{"formula": "IrSi (iridium monosilicide)", "sg": "Pnma", "case": "F_i, F takes a site of Si and pushes that atom out, under 1 bar each of HF and H2, if no compound forms", "xc": "PBEsol on rescaled r2SCAN geometries", "remark": "not checked against measurements", "log₁₀ c_eq (dissolved F atoms per host atom, T = 100 °C)": -51.6, "log₁₀ c_eq (dissolved F atoms per host atom, T = 400 °C)": -30.8, "log₁₀ c_eq (dissolved F atoms per host atom, T = 800 °C)": -21.0}